Computed values

| Compound | System | Functional | Remark | Isotropic ¹⁷O hyperfine coupling [MHz] | Principal ¹⁷O hyperfine value (smallest in size) [MHz] | Principal ¹⁷O hyperfine value (middle in size) [MHz] | Principal ¹⁷O hyperfine value (largest in size) [MHz] |
|---|---|---|---|---|---|---|---|
| amorphous Ga-Zn mixed oxide with a molar Ga-to-Zn ratio of 1:2 | O atom (neighbours Ga at 1.88 Å (which has 3 O), Zn at 1.93 Å (4 O), Zn at 2.00 Å (5 O), Zn at 2.09 Å (4 O); 2.92 Å from the defect) at an O vacancy holding one H (charge 0; as H on metal; the missing O was bonded to 1 Ga and 2 Zn; nearest metals Zn at 1.7 Å, Ga at 1.9 Å, Zn at 2.3 Å, Zn at 3.2 Å and Zn at 3.4 Å) | r²SCAN | not checked against measurements; a learned potential made the glass; it may ionize in a larger cell; this form is never the stable one in HSE06 | -66.0 | -56.8 | -57.1 | -84.2 |